HSE06 (partly with r2SCAN force constants) + T-matrix and Boltzmann transport predicts that the Sb_Zn defect in B4 zinc(II) oxide (charge state +2, 1 unpaired electron, free-carrier scattering neglected, defect concentration 1 × 10²⁰ cm⁻³) (remark: the same calculation in r2SCAN missed its lab check on dopants that give free carriers; the defect's scattering is probably a little low; leaves out scattering by the defect's spin or reorientation; the longest shear waves are probably too slow) has a mean phonon-defect scattering rate τ⁻¹ at 0.5 THz from the force-constant perturbation V_K alone of 2.1 ns⁻¹ and a mean phonon-defect scattering rate τ⁻¹ at 1 THz from the force-constant perturbation V_K alone of 40 ns⁻¹.
r2SCAN + T-matrix and Boltzmann transport gives the Na_Zn defect in IGZO [R3m] (ordered approximant, net defect charge -1 e, 1×10²⁶ defects/m³, e-ph scattering omitted) (remark: this method missed its lab check on dopants that give free carriers; the defect's scattering is probably a little low; the change in the bonds probably reaches beyond the atoms calculated; the real, disordered material conducts heat much less well) a mean phonon-defect scattering rate τ⁻¹ at 0.5 THz from the force-constant perturbation V_K alone of 0.014 ns⁻¹, a mean phonon-defect scattering rate τ⁻¹ at 1 THz from the force-constant perturbation V_K alone of 0.24 ns⁻¹ and a mean phonon-defect scattering rate τ⁻¹ at 1.5 THz from the force-constant perturbation V_K alone of 2.1 ns⁻¹.
r2SCAN + T-matrix and Boltzmann transport predicts that the As_O defect in monoclinic zirconium oxide [P2_1/c] (O site with CN = 3, charge q = +5, As off-site after optimization, akin to a close interstitial–vacancy pair, carrier scattering excluded, defect conc. 1E20/cm³) (remark: this method missed its lab check on dopants that give free carriers; the defect's scattering is probably a little low; the host's anharmonic force constants fit less well than usual) has a mean phonon-defect scattering rate τ⁻¹ at 1.5 THz from the force-constant perturbation V_K alone of 18 ns⁻¹, a mean phonon-defect scattering rate τ⁻¹ at 2 THz from the force-constant perturbation V_K alone of 110 ns⁻¹, a mean phonon-defect scattering rate τ⁻¹ at 3 THz from the force-constant perturbation V_K alone of 210 ns⁻¹, a mean phonon-defect scattering rate τ⁻¹ at 4 THz from the force-constant perturbation V_K alone of 240 ns⁻¹, a mean phonon-defect scattering rate τ⁻¹ at 6 THz from the force-constant perturbation V_K alone of 290 ns⁻¹ and a mean phonon-defect scattering rate τ⁻¹ at 8 THz from the force-constant perturbation V_K alone of 300 ns⁻¹.
r2SCAN + T-matrix and Boltzmann transport gives the Nb_In defect in zincblende indium(III) arsenide [F-43m] (charge state +1, 1 unpaired electron, free-carrier scattering neglected, defect concentration 1 × 10²⁰ cm⁻³) (remark: this method missed its lab check on dopants that give free carriers; the defect's scattering is probably a little low; leaves out scattering by the defect's spin or reorientation; the host's gap nearly or wholly closes in this functional; sensitive to a small gap between the defect's levels) a mean phonon-defect scattering rate τ⁻¹ at 0.5 THz from the force-constant perturbation V_K alone of 0.14 ns⁻¹, a mean phonon-defect scattering rate τ⁻¹ at 1 THz from the force-constant perturbation V_K alone of 5.6 ns⁻¹, a mean phonon-defect scattering rate τ⁻¹ at 1.5 THz from the force-constant perturbation V_K alone of 42 ns⁻¹ and a mean phonon-defect scattering rate τ⁻¹ at 2 THz from the force-constant perturbation V_K alone of 49 ns⁻¹.
HSE06 (partly with r2SCAN force constants) + T-matrix and Boltzmann transport gives the H_i defect in sphalerite zinc telluride (q = -1, n_def = 1 × 10²⁰ cm⁻³, no scattering by free carriers) (remark: the same calculation in r2SCAN missed its lab check on dopants that give free carriers; the defect's scattering is probably a little low; rough, as an atom is too loosely held to be harmonic) a mean phonon-defect scattering rate τ⁻¹ at 0.5 THz from the force-constant perturbation V_K alone of 1.7 ns⁻¹, a mean phonon-defect scattering rate τ⁻¹ at 1 THz from the force-constant perturbation V_K alone of 18 ns⁻¹, a mean phonon-defect scattering rate τ⁻¹ at 1.5 THz from the force-constant perturbation V_K alone of 51 ns⁻¹ and a mean phonon-defect scattering rate τ⁻¹ at 2 THz from the force-constant perturbation V_K alone of 59 ns⁻¹.
HSE06 (partly with r2SCAN force constants) + T-matrix and Boltzmann transport predicts that the Mo_i defect in zincblende boron nitride (neutral defects at 1e20 cm⁻³) (remark: the same calculation in r2SCAN missed its lab check; from a small supercell, whose images affect the defect strongly) has a mean phonon-defect scattering rate τ⁻¹ at 3 THz from the force-constant perturbation V_K alone of 6.2 ns⁻¹, a mean phonon-defect scattering rate τ⁻¹ at 4 THz from the force-constant perturbation V_K alone of 32 ns⁻¹, a mean phonon-defect scattering rate τ⁻¹ at 6 THz from the force-constant perturbation V_K alone of 430 ns⁻¹, a mean phonon-defect scattering rate τ⁻¹ at 8 THz from the force-constant perturbation V_K alone of 320 ns⁻¹, a mean phonon-defect scattering rate τ⁻¹ at 12 THz from the force-constant perturbation V_K alone of 280 ns⁻¹ and a mean phonon-defect scattering rate τ⁻¹ at 16 THz from the force-constant perturbation V_K alone of 280 ns⁻¹.
HSE06 (partly with r2SCAN force constants) + T-matrix and Boltzmann transport gives the Si_i defect in cubic indium sesquioxide (q = +4, n_def = 1 × 10²⁰ cm⁻³, no scattering by free carriers) (remark: the same calculation in r2SCAN missed its lab check on dopants that give free carriers; the defect's scattering is probably a little low) a mean phonon-defect scattering rate τ⁻¹ at 0.5 THz from the force-constant perturbation V_K alone of 0.37 ns⁻¹, a mean phonon-defect scattering rate τ⁻¹ at 1 THz from the force-constant perturbation V_K alone of 7.7 ns⁻¹, a mean phonon-defect scattering rate τ⁻¹ at 1.5 THz from the force-constant perturbation V_K alone of 57 ns⁻¹, a mean phonon-defect scattering rate τ⁻¹ at 2 THz from the force-constant perturbation V_K alone of 120 ns⁻¹, a mean phonon-defect scattering rate τ⁻¹ at 3 THz from the force-constant perturbation V_K alone of 190 ns⁻¹ and a mean phonon-defect scattering rate τ⁻¹ at 4 THz from the force-constant perturbation V_K alone of 160 ns⁻¹.
PBEsol (partly with r2SCAN force constants) + T-matrix and Boltzmann transport gives the Cr_Al defect in wurtzite aluminium nitride (1 × 10^20 defects per cm^3, each with charge -1 and 4 unpaired electrons, no phonon scattering by free carriers) (remark: the same calculation in r2SCAN missed its lab check on dopants that give free carriers; the defect's scattering is probably a little low; leaves out scattering by the defect's spin or reorientation; sensitive to a small gap between the defect's levels) a mean phonon-defect scattering rate τ⁻¹ at 2 THz from the force-constant perturbation V_K alone of 3.2 ns⁻¹, a mean phonon-defect scattering rate τ⁻¹ at 3 THz from the force-constant perturbation V_K alone of 38 ns⁻¹, a mean phonon-defect scattering rate τ⁻¹ at 4 THz from the force-constant perturbation V_K alone of 310 ns⁻¹, a mean phonon-defect scattering rate τ⁻¹ at 6 THz from the force-constant perturbation V_K alone of 110 ns⁻¹, a mean phonon-defect scattering rate τ⁻¹ at 8 THz from the force-constant perturbation V_K alone of 93 ns⁻¹ and a mean phonon-defect scattering rate τ⁻¹ at 12 THz from the force-constant perturbation V_K alone of 89 ns⁻¹.
HSE06 (partly with r2SCAN force constants) + T-matrix and Boltzmann transport gives the Mn_i defect in 3C-carborundum (q = +1, n_def = 1 × 10²⁰ cm⁻³, no scattering by free carriers) (remark: the same calculation in r2SCAN missed its lab check on dopants that give free carriers; the defect's scattering is probably a little low) a mean phonon-defect scattering rate τ⁻¹ at 2 THz from the force-constant perturbation V_K alone of 0.043 ns⁻¹, a mean phonon-defect scattering rate τ⁻¹ at 3 THz from the force-constant perturbation V_K alone of 0.25 ns⁻¹, a mean phonon-defect scattering rate τ⁻¹ at 4 THz from the force-constant perturbation V_K alone of 0.93 ns⁻¹, a mean phonon-defect scattering rate τ⁻¹ at 6 THz from the force-constant perturbation V_K alone of 6.6 ns⁻¹, a mean phonon-defect scattering rate τ⁻¹ at 8 THz from the force-constant perturbation V_K alone of 68 ns⁻¹ and a mean phonon-defect scattering rate τ⁻¹ at 12 THz from the force-constant perturbation V_K alone of 120 ns⁻¹.
PBEsol (partly with r2SCAN force constants) + T-matrix and Boltzmann transport gives W on Ge's site in rutile GeO2 [P42/mnm] (charge +1, 1 unpaired electron, no free-carrier scattering, 1e20 defects/cm³) (remark: the same calculation in r2SCAN missed its lab check on dopants that give free carriers; the defect's scattering is probably a little low; leaves out scattering by the defect's spin or reorientation) a mean phonon-defect scattering rate τ⁻¹ at 1.5 THz from the force-constant perturbation V_K alone of 0.16 ns⁻¹, a mean phonon-defect scattering rate τ⁻¹ at 2 THz from the force-constant perturbation V_K alone of 0.41 ns⁻¹, a mean phonon-defect scattering rate τ⁻¹ at 3 THz from the force-constant perturbation V_K alone of 2.1 ns⁻¹, a mean phonon-defect scattering rate τ⁻¹ at 4 THz from the force-constant perturbation V_K alone of 13 ns⁻¹, a mean phonon-defect scattering rate τ⁻¹ at 6 THz from the force-constant perturbation V_K alone of 23 ns⁻¹ and a mean phonon-defect scattering rate τ⁻¹ at 8 THz from the force-constant perturbation V_K alone of 21 ns⁻¹.
HSE06 (partly with r2SCAN force constants) + T-matrix and Boltzmann transport gives the Ti_In defect in wurtzite indium(III) nitride (q = +1, n_def = 1 × 10²⁰ cm⁻³, no scattering by free carriers) (remark: the same calculation in r2SCAN missed its lab check on dopants that give free carriers; the defect's scattering is probably a little low; from a small supercell, whose images affect the defect strongly) a mean phonon-defect scattering rate τ⁻¹ at 0.5 THz from the force-constant perturbation V_K alone of 0.0024 ns⁻¹, a mean phonon-defect scattering rate τ⁻¹ at 1 THz from the force-constant perturbation V_K alone of 0.053 ns⁻¹, a mean phonon-defect scattering rate τ⁻¹ at 1.5 THz from the force-constant perturbation V_K alone of 0.39 ns⁻¹, a mean phonon-defect scattering rate τ⁻¹ at 2 THz from the force-constant perturbation V_K alone of 1.7 ns⁻¹, a mean phonon-defect scattering rate τ⁻¹ at 3 THz from the force-constant perturbation V_K alone of 19 ns⁻¹ and a mean phonon-defect scattering rate τ⁻¹ at 4 THz from the force-constant perturbation V_K alone of 34 ns⁻¹.
r2SCAN + T-matrix and Boltzmann transport gives the Cr_Ge defect in zincblende Ge0.5Si0.5 (ordered model, q = -1, spin moment 3 μ_B, without phonon-carrier scattering, n_def = 1×10²⁰ cm⁻³) (remark: this method missed its lab check on dopants that give free carriers; leaves out scattering by the defect's spin or reorientation; rough, as its electronic state depends on the k-points; the real, disordered material conducts heat much less well) a mean phonon-defect scattering rate τ⁻¹ at 0.5 THz from the force-constant perturbation V_K alone of 2.1 ns⁻¹, a mean phonon-defect scattering rate τ⁻¹ at 1 THz from the force-constant perturbation V_K alone of 770 ns⁻¹, a mean phonon-defect scattering rate τ⁻¹ at 1.5 THz from the force-constant perturbation V_K alone of 78 ns⁻¹, a mean phonon-defect scattering rate τ⁻¹ at 2 THz from the force-constant perturbation V_K alone of 43 ns⁻¹, a mean phonon-defect scattering rate τ⁻¹ at 3 THz from the force-constant perturbation V_K alone of 100 ns⁻¹ and a mean phonon-defect scattering rate τ⁻¹ at 4 THz from the force-constant perturbation V_K alone of 78 ns⁻¹.